Calculated properties

Y2InSe (R-3m) / r2SCAN+rVV10 / energy of formation: -1.3 eV per atom
NbV2Ru3 (P4/mmm) / r²SCAN / energy of formation: -0.3 eV per atom
ZrTaS4 (P2/m) / r2SCAN+rVV10 / energy of formation: -1.5 eV per atom
C20H11NO2 (C2/c) / r2SCAN+rVV10 / energy of formation: -0.1 eV per atom
Y6BiSb3Te2 (C2/m) / r2SCAN+rVV10 / energy of formation: -1.5 eV per atom
Cs6Au3H2Br (C2/m) / r2SCAN+rVV10 / energy of formation: -0.5 eV per atom
La6As3P2O (C2/m) / r2SCAN+rVV10 / energy of formation: -2.0 eV per atom
Cs4CaSn3Cl12 (Im-3m) / r2SCAN+rVV10 / energy of formation: -1.9 eV per atom
Cu3GaTe4 (Pmn2_1) / r2SCAN+rVV10 / energy of formation: -0.2 eV per atom
InGaSn2 (P4/mmm) / r²SCAN / energy of formation: 0.2 eV per atom
La2NiAu (Pmn2_1) / r²SCAN / energy of formation: -0.5 eV per atom
Co6ZnGa5 (Cmmm) / r²SCAN / energy of formation: -0.2 eV per atom
Sc5ZrIn4 (Pmmm) / r²SCAN / energy of formation: -0.4 eV per atom
La8As3NSe4 (R-3m) / r2SCAN+rVV10 / energy of formation: -2.0 eV per atom
LiCo5F12 (Cmmm) / r2SCAN+U / energy of formation: -2.4 eV per atom
Tl2IrI2Br4 (C2/m) / r2SCAN+rVV10 / energy of formation: -0.5 eV per atom
Ca2AlRuO6 (C2/m) / r²SCAN / energy of formation: -2.6 eV per atom
Ba8CaY3Cu12O24 (C2/m) / r2SCAN+U / energy of formation: -2.1 eV per atom
ScFe2In (Pmma) / r²SCAN / energy of formation: -0.2 eV per atom
Rb2GaNp3O12 (R-3m) / r²SCAN / energy of formation: -2.7 eV per atom
K2PbZr3O8 (R3m) / r²SCAN / energy of formation: -2.9 eV per atom
CoAu2Sn4 (C2/m) / r²SCAN / energy of formation: -0.1 eV per atom
NiAuZn4 (C2/m) / r²SCAN / energy of formation: -0.2 eV per atom
Ir4PdB4 (P-1) / r²SCAN / energy of formation: -0.2 eV per atom
Ag2Au2Ga (Cmcm) / r²SCAN / energy of formation: -0.1 eV per atom
Fr2NaGaCl6 (Fm-3m) / r2SCAN+rVV10 / energy of formation: -2.0 eV per atom
Mo2Mn3Co (R-3m) / r²SCAN / energy of formation: 0.1 eV per atom
Sc2Ni2In (Cmmm) / r²SCAN / energy of formation: -0.5 eV per atom
Hf6FeZn5 (Immm) / r²SCAN / energy of formation: -0.2 eV per atom
ScFe2GeC (Cmcm) / r²SCAN / energy of formation: -0.3 eV per atom
MgTi2Co3 (P4/mmm) / r²SCAN / energy of formation: -0.3 eV per atom
K2AgAuTe2 (P-6m2) / r2SCAN+rVV10 / energy of formation: -0.7 eV per atom